Calculations on LaPd2Si2 in I4/mmm (r2SCAN-optimized geometry) with HSE06 + Boltzmann transport with a constant mean free path (remark: the same calculation in r2SCAN missed its lab check) yield an apparent carrier density from the size of the mean Hall coefficient at 295 K of 10.4 ×10²² cm⁻³ and a Hall mobility at 295 K per nm of mean free path of 0.490 cm²/(V s).